First-principles data

r²SCAN ΔSCF on r²SCAN+rVV10 geometries run on adsorbate-free Ta (110) facet, surface Ta atom (bonded to 10 Ta, and to O of the adsorbate; 0.1 Å above the adsorbate-free surface's top heavy atom; one of 3 alike) beside reacted CO2 (split into CO (on Ta) and O (on Ta)), coverage 0.81 per nm² (remark: other products may be lower) finished: Ta 4f7/2 BE (vs. EF, one-point calibration to experiment) = 22.24 eV, Ta 4f7/2 chemical shift referenced to the substrate's own Ta 4f7/2 line = 0.67 eV, Ta 4f7/2 XPS shift due to initial-state effects, measured from the substrate's own peak = 0.75 eV, final-state relaxation term in BE(Ta 4f7/2) − BE(substrate Ta 4f7/2) = -0.08 eV
r²SCAN ΔSCF on r²SCAN+rVV10 geometries run on bare cubic TaN(100), distorted, surface Ta atom (bonded to 4 N, and to N of the adsorbate; 0.5 Å below the adsorbate-free surface's top heavy atom) beside intact adsorbed W(NtBu)2(NMe2)2, coverage 0.65 per nm² (remark: its lab check passed, but had no case like this; the thin slab distorts; the surface is metastable, as it has a lower form; the slab is probably too thin, so it may be 0.4 eV off; its calibration, in a metal, may not carry over; at best metastable, as a reacted form is lower; a bond of the surface opens) finished: Ta 4f7/2 BE (vs. EF, one-point calibration to experiment) = 23.49 eV